harmonic transition-state theory on rev-vdW-DF2 run on surface reaction Rh(C2H5)F5_ads → RhF5_ads + C2H5_ads over Rh(111) (remark: this method missed its lab check on barriers; a much lower path may exist) finished: log10 of the rate constant of the forward reaction in s⁻¹ at 200 °C = -1.3, log10 of the rate constant of the forward reaction in s⁻¹ at 300 °C = 1.0, log10 of the rate constant of the forward reaction in s⁻¹ at 400 °C = 2.7, log10 of the reverse reaction rate per site in s⁻¹ at unit coverages and 300 °C = -2.9